Formula & System & Method & Remark & Result \\
\hline
SiGe:B (F-43m, N_B = 8.7×10²⁰ cm⁻³, 3.7% of Ge sites) & ordered alloy, neutral dopants in a periodic supercell, undoped r2SCAN lattice parameters, without SOC & r2SCAN & the same calculation in HSE06 missed its lab check & calculated change in E_g on adding as many holes to the undoped host in jellium 0.019 eV; conductivity effective mass of the undoped host with an equal hole concentration in jellium 0.326 m₀; bare plasma energy of the undoped host with the same number of holes in jellium 1.92 eV \\
Si (Fd-3m) with In on 1.56% of the Si sites (7.7×10²⁰ cm⁻³) & periodic array of neutral dopants, at the undoped r2SCAN lattice, no spin-orbit coupling & HSE06 on r2SCAN geometries & this method missed its lab check & calculated change in E_g on adding as many holes to the undoped host in jellium -0.007 eV; conductivity effective mass of the undoped host with an equal hole concentration in jellium 0.367 m₀; bare plasma energy of the undoped host with the same number of holes in jellium 1.70 eV \\
Si (Fd-3m) doped with 0.463 at.% substitutional Sb (2.3×10²⁰ cm⁻³) & periodically repeated neutral dopants, lattice constants fixed at the undoped r2SCAN values, no SOC & r2SCAN & the same calculation in HSE06 missed its lab check & calculated electron-induced band gap change in the pristine host (jellium model, equal carrier density) -0.002 eV; optical effective mass for the same electron doping modelled by a uniform neutralising background instead of dopants 0.308 m₀; bare plasma energy of the jellium-doped host at the same electron density 1.01 eV \\
SiGe:B (F-43m, N_B = 2.2×10²⁰ cm⁻³, 0.926% of Si sites) & ordered alloy, neutral dopants in a periodic supercell, undoped r2SCAN lattice parameters, without SOC & r2SCAN & the same calculation in HSE06 missed its lab check & calculated change in E_g on adding as many holes to the undoped host in jellium 0.005 eV; conductivity effective mass of the undoped host with an equal hole concentration in jellium 0.288 m₀; bare plasma energy of the undoped host with the same number of holes in jellium 1.02 eV \\
2H-MoS2 (P63/mmc) with 12.5% of the Mo atoms replaced by Re (2.3×10²¹ cm⁻³) & layered bulk, neutral dopants in a periodic supercell, undoped r2SCAN+rVV10 lattice parameters, without SOC & HSE06 on r2SCAN+rVV10 geometries & this method missed its lab check & calculated electron-induced band gap change in the pristine host (jellium model, equal carrier density) -0.022 eV \\
heavily Ge-doped In2O3 (Ia-3) with 3.12% substitution on the In sublattice (9.5×10²⁰ cm⁻³) & neutral dopant in a periodic supercell, site coordinated by 6 O, undoped r2SCAN lattice parameters, site symmetry -3, without SOC & LAK on r2SCAN geometries & the same calculation in HSE06 missed its lab check; another form is close in energy, and other methods may prefer it & calculated electron-induced band gap change in the pristine host (jellium model, equal carrier density) -0.006 eV; increase in the optical gap ΔE_g,opt (undoped host, equal electron density in jellium) 1.180 eV; optical effective mass for the same electron doping modelled by a uniform neutralising background instead of dopants 0.392 m₀; bare plasma energy of the jellium-doped host at the same electron density 1.83 eV \\
R3m InGaZnO4 with 11.1% of the Zn atoms replaced by Ge (1.4×10²¹ cm⁻³) & crystal with separate Ga and Zn layers, neutral dopants in a periodic supercell, undoped r2SCAN lattice parameters, without SOC & TASK on r2SCAN geometries & the same calculation in HSE06 missed its lab check & calculated electron-induced band gap change in the pristine host (jellium model, equal carrier density) -0.064 eV; increase in the optical gap ΔE_g,opt (undoped host, equal electron density in jellium) 1.755 eV; optical effective mass for the same electron doping modelled by a uniform neutralising background instead of dopants 0.624 m₀; bare plasma energy of the jellium-doped host at the same electron density 2.45 eV \\
SiGe (F-43m) with B on 1.56% of the Si sites (3.7×10²⁰ cm⁻³) & ordered alloy, periodic array of neutral dopants, at the undoped r2SCAN lattice, no spin-orbit coupling & r2SCAN & the same calculation in HSE06 missed its lab check & calculated change in E_g on adding as many holes to the undoped host in jellium 0.008 eV; conductivity effective mass of the undoped host with an equal hole concentration in jellium 0.299 m₀; bare plasma energy of the undoped host with the same number of holes in jellium 1.30 eV \\